Calculations on brittle cleavage parallel to the (0001) crystallographic plane of trigonal tin disulfide (SnS2) [P-3m1] (1T polytype, cleaved between atomic planes 3.03 Å apart, S-terminated on both sides) with r²SCAN+rVV10 (remark: not checked against measurements) yield a relaxed cleavage energy (sum over both faces, 1×1 cell) of 0.280 J/m², an unrelaxed work of separation (both surfaces combined) of 0.280 J/m², a theoretical cohesive strength for rigid-block separation of 1.29 GPa and an opening displacement at peak traction of 0.8 angstrom. Calculations on cleavage through a sheet of Sn on Ru sites in the (0001) plane of Ru [P63/mmc] (3.95 Sn per nm² or 1 per 4 primitive cells of the plane, neutral cell, cut between atomic planes 2.13 Å apart) with r²SCAN+rVV10 on r²SCAN geometries (remark: not checked against measurements; r2SCAN probably overstates the clean faces' magnetism) yield a relaxed work of separation W_sep (both surfaces combined) of 5.07 J/m². With r²SCAN+rVV10 on r²SCAN geometries, we obtain for cleavage along a (111) plane doped with Sn at Ir sites in cubic iridium (Ir) [Fm-3m] (1 Sn per 4 primitive in-plane unit cells (planar density 3.91 × 10¹⁴ cm⁻²), electrically neutral cell, fracture plane between layers initially 2.22 Å apart) (remark: not checked against measurements) a relaxed work of separation W_sep (both surfaces combined) of 4.76 J/m². Calculations on brittle cleavage parallel to the (111) crystallographic plane of cubic Cu3Au [Pm-3m] (L12, cleavage-plane spacing 2.16 Å, symmetric Cu/Au mixed termination) with r²SCAN (remark: not checked against measurements) yield a relaxed cleavage energy (sum over both faces, 1×1 cell) of 2.63 J/m², an unrelaxed work of separation (both surfaces combined) of 2.67 J/m², a theoretical cohesive strength for rigid-block separation of 19.2 GPa, an opening displacement at peak traction of 0.49 angstrom and an unrelaxed cleavage energy per broken bond of 0.34 eV. Calculations on (100) cleavage with H occupying interstitial sites on the fracture plane in cubic iron (Fe) [Im-3m] (1 H per 4 primitive in-plane unit cells (planar density 3.22 × 10¹⁴ cm⁻²), electrically neutral cell, fracture plane between layers initially 1.39 Å apart) with r²SCAN+rVV10 on rescaled PBEsol geometries (remark: not checked against measurements) yield a relaxed work of separation W_sep (both surfaces combined) of 5.26 J/m². Calculations on cleavage along a (100) plane doped with Y at Cu sites in cubic copper (Cu) [Fm-3m] (1 Y per 4 primitive in-plane unit cells (planar density 3.92 × 10¹⁴ cm⁻²), electrically neutral cell, fracture plane between layers initially 1.79 Å apart) with PBEsol on rescaled r²SCAN geometries (remark: not checked against measurements) yield a relaxed work of separation W_sep (both surfaces combined) of 2.45 J/m². With r²SCAN, we obtain for brittle cleavage parallel to the (10-10) crystallographic plane of hexagonal hafnium diboride (HfB2) [P6/mmm] (AlB2 structure, interlayer spacing of 0.91 Å at the cleavage plane before separation, one face Hf-terminated and the other B-terminated) (remark: not checked against measurements; r2SCAN probably overstates the clean faces' magnetism) a relaxed cleavage energy (sum over both faces, 1×1 cell) of 8.50 J/m², an unrelaxed work of separation (both surfaces combined) of 9.60 J/m², a theoretical cohesive strength for rigid-block separation of 58.9 GPa, an opening displacement at peak traction of 0.56 angstrom and an unrelaxed cleavage energy per broken bond of 0.93 eV. Calculations on cleavage along a (0001) plane doped with Hf at Co sites in hexagonal cobalt (Co) [P63/mmc] (1 Hf per 4 primitive in-plane unit cells (planar density 4.78 × 10¹⁴ cm⁻²), electrically neutral cell, fracture plane between layers initially 1.98 Å apart) with r²SCAN on rescaled PBEsol geometries (remark: not checked against measurements) yield a relaxed work of separation W_sep (both surfaces combined) of 3.84 J/m².